Simulation summary

When substitutional P–V_Al pair diffusion along the Σ3 (111)[1-10] symmetric tilt grain boundary in CsCl-type RhAl is calculated with GGA-PBEsol (remark: not checked against measurements), the segregation energy relative to the same defect in bulk RhAl (negative = favourable) is -1.91 eV.